Simulation summary

initially clean Mo(110) with 3.6 H atoms added per nm², recoil ejection of MoH from the surface, kick along the outward normal to the group MoH as a whole with ligands that it shared with its neighbours, which has 10 Mo-Mo and 2 H-Mo bonds to the surface and whose Mo lies 1.07 Å below the highest atom, 0.84 nm² cell at 0 K | r2SCAN molecular dynamics (remark: not checked against measurements) | estimated outward kinetic energy of the ejected Mo atom after a recoil of 8.011 eV: 0.12 eV | estimated outward kinetic energy of the ejected Mo atom after a recoil of 12.35 eV: 4.54 eV